DFT results

compound	space group	case	method	remark	result
ordered Sn0.125Si0.375Ge0.5	P-43m	-	DFT (r2SCAN)	-	cell volume per atom 23.1 Å3/atom
ordered Sc0.75In0.25N	Pmmm	+1.5% shear strain between [100] and [010]	PBEsol0	-	calculated band gap Eg 2.44 eV
BaCuO2	Cmcm	-	DFT-PBE	-	electronic density of states near the Fermi level (within about 0.2 eV) 0.171 states/eV per atom
Pb2SnSeTe2	Imm2	-1.6% biaxial strain in the (010) plane	DFT-PBEsol	-	cell volume per atom 30.0 Å3/atom
Cd3F2Br2Cl2	Fmmm	-0.5% uniaxial strain along [001]	DFT-PBE	-	cell volume per atom 29.9 Å3/atom
LaLuAl2O6	I-42m	-	optB86b-vdW	-	average electron effective mass 0.73 m_e
GeSSe	P2/m	-	r2SCAN+rVV10	doubtful: it includes the strain energy of another functional's geometry	formation energy -0.25 eV/atom
BiSbSe3	-	sheet, +1.5% biaxial strain in its plane	DFT-PBEsol	-	average electron effective mass 0.11 m_e
Na2CoFeF6	C2/m	-	DFT-PBE	-	bulk modulus B0 57 GPa
InGa2P3	I-4m2	-3.6% uniaxial strain along [100], other dimensions held	rVV10	-	average electron effective mass 0.10 m_e
ordered Hf0.5Zr0.5	P-6m2	-	DFT-PBEsol	-	bulk modulus B0 107 GPa
Ga4Al2P3Sb3	P-4m2	on the lattice of Ga4Al2P3As3	DFT (LDA)	doubtful	average electron effective mass 0.18 m_e
Ag2ClI	P4mm	-	MACE-MPA-0+D3(BJ) (machine-learned potential)	without LO-TO splitting	highest optical phonon frequency at Γ 163 cm^-1
rock-salt ZnO	Fm-3m	+1% biaxial strain in the (001) plane, other dimensions held	PET-MAD-S 1.6+D3(BJ) (machine-learned potential)	-	lowest optical phonon frequency at Γ (imaginary shown as negative) 235.0 cm^-1
NiCu5Al2	R-3m	-	EAM (force field)	without LO-TO splitting	highest optical phonon frequency at Γ 284 cm^-1
VN	P63mc	at 8 GPa	DFT-PBE	-	lowest optical phonon frequency at Γ (imaginary shown as negative) 103.0 cm^-1